First-principles data

Calculations on ordered Cs₀.₅K₀.₅LiSnS₂ (No. 8) with r²SCAN yield a relative permittivity ε_r (electronic contribution, averaged over directions) of 4.576 and a direction-averaged n(0) of 2.139.